N-terminated ε-TaN(10-11) with Zn in place of one N atom 4.8 Å below the surface by BEEF-vdW on rescaled rev-vdW-DF2 geometries (remark: the same calculation in rev-vdW-DF2 missed its lab check on pure metals) => substitution energy (Zn taken from solid Zn, N returned to gaseous NH3 minus 3/2 H2) 7.28 eV
single Nb-for-Ni substitution 3.3 Å under the mixed Ni–Si termination of NiSi(010), axes b < a < c by BEEF-vdW on rescaled rev-vdW-DF2 geometries (remark: the same calculation in rev-vdW-DF2 missed its lab check on pure metals) => substitution energy (Nb taken from solid Nb, Ni returned to ferromagnetic solid Ni) 1.68 eV, segregation energy (from the like site 5.0 Å deep, negative if this site is favored) -0.17 eV
amorphous Ru₅₀Zr₅₀ with one Zr atom replaced by P, mean over sites by PBEsol on r²SCAN geometries (remark: not checked against measurements; a learned potential made the glass; only 1 site gave a value) => substitution energy (against bulk P and bulk Zr) 0.16 eV
amorphous Ru₃₇Ta₃₇N₂₆ with one Ta atom replaced by Ga, mean over sites by DFT-r2SCAN (remark: not checked against measurements; a learned potential made the glass; only 2 sites gave a value) => substitution energy (against bulk Ga and bulk Ta) 1.58 eV
Ge substituting for one Si atom 5.1 Å below the Si-terminated (021) surface of TiSi₂ in the C49 structure, axes a < c < b by BEEF-vdW on rescaled rev-vdW-DF2 geometries (remark: the same calculation in rev-vdW-DF2 missed its lab check on pure metals; the real surface would probably be partly covered by its own adatoms) => substitution energy (Ge taken from solid Ge, Si returned to solid Si) 0.39 eV
substitutional Mg at a top-layer Si site of the Si-terminated ZrSi₂(021) surface, axes c < a < b by BEEF-vdW on rescaled rev-vdW-DF2 geometries (remark: the same calculation in rev-vdW-DF2 missed its lab check on pure metals; metastable, as the impurity lies lower away from the site) => substitution energy (Mg taken from solid Mg, Si returned to solid Si) 0.47 eV, segregation energy (from the like site 5.6 Å deep, negative if this site is favored) -0.99 eV
platinum replacing one molybdenum atom 4.6 Å beneath the silicon-terminated (10-11) face of hexagonal MoSi₂ by r²SCAN+rVV10 on rescaled rev-vdW-DF2 geometries (remark: the same calculation in rev-vdW-DF2 missed its lab check on pure metals) => substitution energy (Pt taken from solid Pt, Mo returned to solid Mo) 1.33 eV
Ag in place of one Al atom 2.9 Å below the Al-terminated NiAl(100) surface by RPBE on rescaled rev-vdW-DF2 geometries (remark: the same calculation in rev-vdW-DF2 missed its lab check on pure metals; the clean slab may be magnetic) => substitution energy (Ag taken from solid Ag, Al returned to solid Al) 1.32 eV
substitutional Nb at a top-layer Al site of the Al-terminated θ-CuAl₂(001) surface, Nb relaxes off the site by RPBE on rescaled rev-vdW-DF2 geometries (remark: the same calculation in rev-vdW-DF2 missed its lab check on pure metals) => substitution energy (Nb taken from solid Nb, Al returned to solid Al) 0.70 eV, segregation energy (from the like site 4.7 Å deep, negative if this site is favored) 0.49 eV
one Sc atom filling a single Si vacancy 1.9 Å beneath the Co/Si-terminated (110) facet of CoSi₂ by r²SCAN+rVV10 on rescaled rev-vdW-DF2 geometries (remark: the same calculation in rev-vdW-DF2 missed its lab check on pure metals) => substitution energy (Sc taken from solid Sc, Si returned to solid Si) 0.48 eV, segregation energy (from the like site 3.8 Å deep, negative if this site is favored) -0.04 eV
Pd in place of one Si atom in the top plane of the Si-terminated MnP-type RhSi(011) surface, axes b < a < c by r²SCAN+rVV10 on rescaled rev-vdW-DF2 geometries (remark: the same calculation in rev-vdW-DF2 missed its lab check on pure metals) => substitution energy (Pd taken from solid Pd, Si returned to solid Si) 1.95 eV, segregation energy (from the like site 4.2 Å deep, negative if this site is favored) -1.27 eV
Pd_Ru in Ru(10-11) (site depth 2.3 Å) by rev-vdW-DF2 (remark: this method missed its lab check on pure metals) => substitution energy (Pd taken from solid Pd, Ru returned to solid Ru) 0.82 eV, segregation energy (from the like site 4.4 Å deep, negative if this site is favored) 0.31 eV
substitutional Sn atom in the top layer of Ti(0001) by BEEF-vdW on rescaled rev-vdW-DF2 geometries (remark: the same calculation in rev-vdW-DF2 missed its lab check on pure metals; magnetic, but relaxed without spin) => substitution energy (Sn taken from solid α-Sn, Ti returned to solid Ti) -2.21 eV
H in place of one Ti atom 5.1 Å below the Si/Ti-terminated TiSi(210) surface, axes b < c < a, H sits at the side of the vacancy, whose formation is included by r²SCAN+rVV10 on rescaled rev-vdW-DF2 geometries (remark: the same calculation in rev-vdW-DF2 missed its lab check on pure metals) => substitution energy (H taken from gaseous ½ H2, Ti returned to solid Ti) 3.45 eV